## copper (111) (clean starting surface, added nitrogen coverage 6.1 nm⁻²), recoil ejection of N from the surface, 6.124 eV primary knock-on atom N, 0.16 Å deeper than the outermost atom, 4 N–Cu bonds to the slab, directed along the normal toward vacuum, 0.66 nm² cell, 0 K, one simulation
r²SCAN molecular dynamics results
nitrogen height increase Δh at 86.74 fs: 3.53 Å
nitrogen height increase Δh at 109.2 fs: 4.01 Å